Task: estimate the r²SCAN result for K4ZnBi2 in C2221.
Answer: heat of formation -0.5 eV per atom

Task: estimate the r2SCAN+U result for Sc2TiO5 in Cmc21.
Answer: heat of formation -3.7 eV per atom

Q: What does Boltzmann equation in PBEsol give for scheelite LuVO4 (temperature: 300, grain: 20)?
A: The PBEsol-BTE ⟨κ_lat⟩ at 300 K is 5.57 W/mK, the lattice thermal conductivity along the least conductive direction at 300 K (BTE, PBEsol) is 4.93 W/mK, the max/min anisotropy ratio of κ_lat at 300 K from Boltzmann transport calculations using the PBEsol functional is 1.19, the average fractional linewidth Γ/ω at T = 300 K from the phonon BTE with PBEsol force constants is 2.05 %, the coherence fraction κC/κL at 300 K (PBEsol, BTE) is 6.76 % and the directionally averaged κL at 300 K for 20 nm grains from the PBEsol phonon BTE is 2.71 W/mK.
Experimentally, LuVO4 (zircon type, I41/amd) has a thermal conductivity of 9.77 W/(m K) (along c).

Q: What does r2SCAN+U give for Ca5CuO6 in C2/m?
A: The total magnetic moment per atom is 0.0 μ_B/atom.

Task: estimate the a calculation of effective masses (r2SCAN on HSE06's structure, without spin-orbit coupling) result for Sr7Mo4O19 in C2/m.
Answer: vertical energy spacing from the valence band edge to the next band below 0.11 eV

Q: What does r2SCAN with independent particles and HSE06's gap, at long wavelengths give for Ga2TeS2 in I41md?
A: The IPA birefringence Δn(0) in the static limit is 0.016 and the static refractive index in the independent-particle approximation is 2.45.

Task: estimate the r2SCAN, for the best-conducting or the mean polarisation result for Y4Ni2GaGe4 in C2/m (remark: above a zero of ε1 at 0.72 eV that is too damped to count).
Answer: energy ħω_pl of the lowest plasma resonance (highest-conductivity or mean polarisation) 15.52 eV

Task: estimate the r²SCAN result for NdCu2Ge2(116) surface in I4/mmm.
Answer: specific surface energy 1.2 J/m2